Calculated properties

## CuWO3F2 (space group P21/m), Ni substituting for Cu, 1 in 4
DFT-PBEsol results
substitution energy: 0.0 eV

## orthorhombic Al6Mn, antimony dopant on an aluminum site (site 1 of 3), 1 of 24 replaced
r2SCAN+rVV10 results
substitution energy: 1.0 eV

## C6NbTi5 (space group No. 164), magnesium dopant on a titanium site (site 1 of 3), 1 of 20 replaced
vdW-DF results
remark: doubtful: it includes the strain energy of another functional's geometry
substitution energy: 3.9 eV

## GePt2Y (space group No. 62), indium dopant on a germanium site, 1 of 8 replaced
r2SCAN+SOC results
remark: doubtful: it includes the strain energy of another functional's geometry
substitution energy: 0.6 eV

## H3Sn2PCO3Cl2 (space group No. 2), nitrogen dopant on a carbon site, 1 of 4 replaced
DFT (LDA) results
remark: doubtful: it includes the strain energy of another functional's geometry
substitution energy: 0.3 eV

## monazite-type CaSeO4 (space group P21/c), N substituting for O (site 4 of 4), 1 in 16
SevenNet-0 (machine-learned potential) results
substitution energy: 4.4 eV

## CdLi2S4Si (space group No. 82), indium dopant on a silicon site, 1 of 4 replaced
DFT-PBEsol results
substitution energy: 2.3 eV

## IORb3 (space group No. 221), chlorine dopant on an iodine site, 1 of 7 replaced
DFT-PBEsol results
substitution energy: -0.3 eV